Simulation summary

W (space group Im-3m) / PBE / electronic density of states near the Fermi level (within about 0.4 eV) 0.453 states/eV per atom
GdSb (space group Fm-3m) / r2SCAN / electronic density of states near the Fermi level (within about 0.4 eV) 0.107 states/eV per atom / spin polarization around the Fermi energy 23.70 % / highest spin moment of any atom 7.041 μB
TiNbSi4 (space group F222) / r2SCAN / electronic density of states near the Fermi level (within about 0.4 eV) 0.258 states/eV per atom
Hf2ZrTiN4 (space group Cmmm), O at the N position (O_{N}) (next to 4 Hf, 1 Ti and 1 Zr), 6.25% O-doped / PBE / electronic density of states near the Fermi level (within about 0.4 eV) 0.352 states/eV per atom
TiNbRu4Al2 (space group R-3m) / PBE (remark: doubtful) / electronic density of states near the Fermi level (within about 0.4 eV) 0.466 states/eV per atom
ordered Si3.5Ge0.5C3 (space group Imm2), In at the Si position (In_{Si}) (site 3 of 4), 7.14% In-doped / GFN1-xTB (tight binding) (remark: doubtful: the k-mesh, or the interpolation on it, may be too coarse) / electronic density of states near the Fermi level (within about 0.4 eV) 0.055 states/eV per atom
VMoN2 (space group P-3m1) / PBEsol / electronic density of states near the Fermi level (within about 0.4 eV) 0.450 states/eV per atom
CaCuO2 (space group P4/mmm) / PBE / electronic density of states near the Fermi level (within about 0.4 eV) 0.170 states/eV per atom
CaBe2Ge2 (space group Cmme), Ga at the Ge position (Ga_{Ge}) (5-fold site), substituted fraction x = 1/12 / PBEsol / electronic density of states near the Fermi level (within about 0.4 eV) 0.171 states/eV per atom
FeB-type TiSi (space group Pnma), V substituting for Ti, 25% V / RPBE / electronic density of states near the Fermi level (within about 0.4 eV) 0.532 states/eV per atom
Ti3Mo3C2P4 (space group P-3m1), neutral antisite P on the C sublattice (P_{C}), simulation box of 48 atoms / r²SCAN+D3(BJ)-ATM / electronic density of states near the Fermi level (within about 0.4 eV) 0.407 states/eV per atom
Ti2MnFe (space group P4/mmm), +1.5% biaxial strain in the (001) plane / r2SCAN (remark: doubtful) / electronic density of states near the Fermi level (within about 0.4 eV) 0.714 states/eV per atom / spin polarization around the Fermi energy -51.39 % / highest spin moment of any atom 1.621 μB
MoVS2Te2 (space group P-6m2), Al substituting for Mo, 1 in 4 / r2SCAN / electronic density of states near the Fermi level (within about 0.4 eV) 0.416 states/eV per atom / spin polarization around the Fermi energy -29.04 % / net spin magnetisation per cell 4.887 μB / highest spin moment of any atom 1.190 μB
Fe4CoPt2Ni (space group Amm2) / PBEsol / electronic density of states near the Fermi level (within about 0.4 eV) 1.059 states/eV per atom / spin polarization around the Fermi energy -33.44 % / highest spin moment of any atom 2.636 μB
TaMoCo6 (space group Amm2) / r2SCAN (remark: doubtful: the average over energy may be far from the value at the Fermi level itself, and can even change the other way) / electronic density of states near the Fermi level (within about 0.4 eV) 0.690 states/eV per atom
gray tin (elemental tin) / PBE+D3(BJ) / electronic density of states near the Fermi level (within about 0.4 eV) 0.083 states/eV per atom
MgRh6P4 (space group P-6m2) / SCAN / electronic density of states near the Fermi level (within about 0.4 eV) 0.406 states/eV per atom
Ru3Rh (space group P-6m2), Au substituting for Ru (next to 12 Ru), under -0.5% of biaxial strain in the (0001) plane, 16.7% Au / PBEsol / electronic density of states near the Fermi level (within about 0.4 eV) 1.086 states/eV per atom
Hf2NbCN2 (space group Pmm2), O at the N position (O_{N}) (site 3 of 4), 12.5% O-doped / revPBE (remark: doubtful: the average over energy may be far from the value at the Fermi level itself, and can even change the other way) / electronic density of states near the Fermi level (within about 0.4 eV) 0.298 states/eV per atom
CoNi3Si8 (space group Pm-3m), neutral Si vacancy, 24-atom cell / PW91 / electronic density of states near the Fermi level (within about 0.4 eV) 0.277 states/eV per atom
Hf3Ti3O (space group Cm), Zr at the Hf position (Zr_{Hf}) (site 2 of 2), 16.7% Zr-doped / LDA / electronic density of states near the Fermi level (within about 0.4 eV) 0.903 states/eV per atom
NbPt2Si3 (space group Pmc21), neutral antisite Nb on the Pt sublattice (Nb_{Pt}) (5-fold site), simulation box of 24 atoms / PBEsol / electronic density of states near the Fermi level (within about 0.4 eV) 0.344 states/eV per atom
TaReS2Te2 (space group Imm2) / r2SCAN / electronic density of states near the Fermi level (within about 0.4 eV) 0.440 states/eV per atom
TaWMoP3 (space group P3m1) / WC / electronic density of states near the Fermi level (within about 0.4 eV) 0.414 states/eV per atom